DFT results

formula & space group & theory & remark & E_form [eV atom⁻¹] \\
\hline
rhombohedral Sr2PtZn3 & R-3m & GGA-PBEsol & - & -0.36 \\
monoclinic CsAlSe2 & C2/c & r²SCAN & - & -1.40 \\
tetragonal Ti6Ga2C & P4/mmm & HSE06 & - & -0.53 \\
Ti2GaB3 & Imm2 & RPA@r²SCAN & - & -0.54 \\
rhombohedral SnReS4 & R3m & LDA & - & -0.29 \\
tetragonal V3NbN4 & I4/mmm & HSE06 & - & -1.00 \\
orthorhombic HfZr3Ag8 & Immm & rVV10 & doubtful: it includes the strain energy of another functional's geometry & -0.03 \\
tetragonal BeHgSi2P4 & I-4 & GGA-PBEsol & - & -0.22 \\
hexagonal TiPdGe & P-62m & r²SCAN & - & -0.71 \\
monoclinic ZrTa3SiGe3Te4 & Cm & r²SCAN+D3(BJ) & - & -0.46 \\
orthorhombic CuAgGa4As2S4 & C222 & r²SCAN+D4+SOC & - & -0.59 \\
cubic Mg6ZnAl & Pm-3 & MS-PBEl & - & 0.02 \\
monoclinic Zn4STe3 & C2/m & r²SCAN & - & -0.31 \\
triclinic Sn7PbO12 & P1 & mBEEF & doubtful: it includes the strain energy of another functional's geometry & -1.43 \\
tetragonal WRh2Al3 & P4/mmm & GGA-PBEsol & - & -0.65 \\
tetragonal SrNiSn3 & I4mm & HSE06 & - & -0.45 \\
rhombohedral FrPbF3 & R3c & r²SCAN & - & -2.68 \\
monoclinic Pb3Se4 & C2/m & r²SCAN & - & -0.42 \\
tetragonal Fe2Co3Pd & P4mm & GAM & - & 0.00 \\
SeP2O6F2 & P-3 & LAK & doubtful: it includes the strain energy of another functional's geometry & -1.90 \\
Ti2CoH2 & I4/mmm & GGA-PBEsol & - & -0.48 \\
Sc2CrN3 & I4/mmm & SevenNet-l3i5 (machine-learned potential) & not the ground state & -1.38 \\
hexagonal Ti6InBi & P-6m2 & LDA & doubtful: it includes the strain energy of another functional's geometry & -0.18 \\
triclinic Au2Al2Se3S & P1 & rMS-RPBEl & - & -0.50 \\